Simulation summary

Ga-Zn-O in the amorphous phase (Ga:Zn at. ratio 2:1), O atom (neighbours Ga at 1.83 Å (which has 3 O), Zn at 1.90 Å (3 O), Zn at 1.92 Å (4 O); 2.26 Å from the defect) at an O vacancy holding one H (charge 0; as H on metal; the missing O was bonded to 2 Ga and 1 Zn; nearest metals Ga at 1.7 Å, Ga at 1.9 Å, Zn at 2.0 Å, Zn at 3.1 Å and Ga at 3.3 Å) by HSE06 on r2SCAN geometries (remark: a learned potential made the glass; it may ionize in a larger cell; this form is never the stable one in HSE06) -> net s spin on the atom (in its PAW sphere) 0.004 electrons, net p spin on the atom (in its PAW sphere) 0.041 electrons
low-density amorphous structure of InGaZnO<sub>4</sub> at 5.24 grams per cubic centimetre, In atom (neighbours O at 2.08, 2.11, 2.14, 2.20 and 2.32 Å; nearest metal Zn at 2.76 Å; 3.59 Å from the defect) at an O vacancy with one H 3.9 Å away (charge 0; as H on metal; the missing O was bonded to 1 In, 2 Ga and 1 Zn; the metals nearest to the vacant site are In at 2.0 Å, Zn at 2.3 Å, Zn at 2.4 Å, In at 2.6 Å and Zn at 3.5 Å) by HSE06 on r2SCAN geometries (remark: a learned potential made the glass; it may ionize in a larger cell; this form is never the stable one in HSE06) -> net s spin on the atom (in its PAW sphere) 0.010 electrons, net p spin on the atom (in its PAW sphere) 0.001 electrons, net d spin on the atom (in its PAW sphere) 0.000 electrons
amorphous Ga2O3, Ga atom (neighbours O at 1.85, 1.87, 1.89 and 2.06 Å; nearest metal Ga at 2.61 Å; 5.06 Å from the defect) at an O vacancy holding one H (charge 0; as H on metal; the missing O was bonded to 3 Ga; nearest metals Ga at 1.5 Å, Ga at 2.0 Å, Ga at 3.0 Å, Ga at 3.2 Å and Ga at 3.3 Å) by r²SCAN (remark: a learned potential made the glass; this form is never the stable one in HSE06) -> net s spin on the atom (in its PAW sphere) 0.054 electrons, net p spin on the atom (in its PAW sphere) 0.048 electrons, net d spin on the atom (in its PAW sphere) 0.014 electrons
amorphous In-Ga-Zn oxide (In:Ga:Zn = 4:2:3), In atom (neighbours O at 2.09, 2.10, 2.11, 2.13 and 2.21 Å; nearest metal Zn at 2.97 Å; 5.12 Å from the defect) at an O vacancy holding one H (charge 0; as H on metal; the missing O was bonded to 1 In, 1 Ga and 2 Zn; nearest metals Zn at 1.8 Å, Ga at 1.9 Å, Zn at 2.1 Å, In at 2.6 Å and Zn at 3.3 Å) by HSE06 on r2SCAN geometries (remark: a learned potential made the glass; it may ionize in a larger cell; this form is never the stable one in HSE06) -> net s spin on the atom (in its PAW sphere) 0.007 electrons, net p spin on the atom (in its PAW sphere) 0.002 electrons, net d spin on the atom (in its PAW sphere) 0.001 electrons
In-Ga-O in the amorphous phase (In:Ga at. ratio 1:1), O atom (neighbours Ga at 1.91 Å (which has 4 O), In at 2.05 Å (4 O), In at 2.19 Å (5 O); 3.4 Å from the defect) at an O vacancy with one H 3.4 Å away (charge 0; as H on metal; the missing O was bonded to 3 In and 1 Ga; the metals nearest to the vacant site are In at 1.6 Å, Ga at 2.2 Å, In at 2.3 Å, In at 3.3 Å and Ga at 3.6 Å) by r²SCAN (remark: a learned potential made the glass; this form is never the stable one in HSE06) -> net s spin on the atom (in its PAW sphere) 0.004 electrons, net p spin on the atom (in its PAW sphere) 0.060 electrons
amorphous oxide with a metal composition of In:Ga:Zn = 1:1:4, H atom (neighbours Zn at 1.57 Å (which has 3 O), In at 1.95 Å (4 O); nearest O at 2.34 and 2.54 Å) at an O vacancy with one H 3.6 Å away (charge 0; as H on metal; the missing O was bonded to 2 In and 2 Zn; the metals nearest to the vacant site are In at 1.9 Å, In at 2.2 Å, Zn at 2.3 Å, Zn at 2.5 Å and In at 3.5 Å) by LAK on r2SCAN geometries (remark: a learned potential made the glass; it may ionize in a larger cell; this form is never the stable one in HSE06) -> net s spin on the atom (in its PAW sphere) 0.001 electrons